{"compound": "Zr₂Ag₂Tl₃Sn", "space_group": "No. 69", "method": "DFT (LDA)", "remark": "doubtful: it includes the strain energy of another functional's geometry", "formation energy [eV per atom]": -0.14}
{"compound": "LaTaO₄", "space_group": "No. 115", "method": "DFT-PBEsol", "formation energy [eV per atom]": -3.02}
{"compound": "MgGaAlS₃Se", "space_group": "No. 9", "method": "DFT-PBEsol", "formation energy [eV per atom]": -0.96}
{"compound": "Cr₂NbVO₈", "space_group": "No. 10", "method": "DFT-PBEsol", "formation energy [eV per atom]": -2.34}
{"compound": "Co₄SnGe", "space_group": "No. 26", "method": "DFT-r2SCAN", "remark": "doubtful: it includes the strain energy of another functional's geometry", "formation energy [eV per atom]": 0.12}
{"compound": "MgIrLi2", "space_group": "I4/mmm", "method": "PET-OMat-S (machine-learned potential)", "formation energy [eV per atom]": -0.13}
{"compound": "InGa₄As₃Sb₂", "space_group": "No. 160", "method": "PET-OMat-S (machine-learned potential)", "formation energy [eV per atom]": -0.21}
{"compound": "MgIn₂O₄", "space_group": "No. 64", "method": "LAK", "remark": "doubtful: it includes the strain energy of another functional's geometry", "formation energy [eV per atom]": -2.13}
{"compound": "Ac₂Lu₄O₈IBr", "space_group": "No. 139", "method": "DFT-r2SCAN", "formation energy [eV per atom]": -3.38}
{"compound": "W₂PtCo₂Si₄", "space_group": "No. 156", "method": "optB86b-vdW", "remark": "doubtful: it includes the strain energy of another functional's geometry", "formation energy [eV per atom]": -0.11}
{"compound": "Sc₂Pt₆B", "space_group": "No. 225", "method": "AM05", "formation energy [eV per atom]": -0.96}
{"compound": "CaTiCl5", "space_group": "C2/c", "method": "DFT-r2SCAN", "formation energy [eV per atom]": -2.21}